Crystal & Space group & Functional & Remark & Mixing energy relative to Mg2Pt6B and Mg2Pd6B in the Fm-3m structure [meV/atom] \\
\hline
B1 Mg2 Pd4 Pt2 & I4/mmm, tetragonal & DFT-LDA & doubtful: it includes the strain energy of another functional's geometry & -12.68 \\